Simulation summary

Compound  Space group  Case  Functional  Remark  Ledge formation energy per edge repeat unit [meV]  Ledge energy per unit length [meV/Å]
cobalt  P63/mmc, No. 194  [0001] step on the (10-10) surface, unreconstructed, terrace ending in a close pair of planes, one layer high, from the vicinal (3-1-20) surface with terraces 6.1 Å wide, lowest-energy edge termination in PBEsol, whose least coordinated atom is Co with 7 neighbours  LDA on rescaled PBEsol geometries  the same calculation in r2SCAN+rVV10 missed its lab check  708  180.7